First-principles data

- (101) surface of α-cristobalite SiO2 with a single-silanol density of 4.9 nm⁻², C atom (bonded to 2 H, C and Al; C-C 1.54 Å, C-Al 2.00 Å; one of 2 alike) of intact adsorbed Al(iBu)3, areal coverage of 0.61 per square nanometer: HSE06 ΔSCF on r²SCAN+rVV10 geometries (remark: its lab check passed, but had no case like this) C 1s BE (vs. E_vac of the adsorbate-free surface, one-point calibration to experiment) 288.37 eV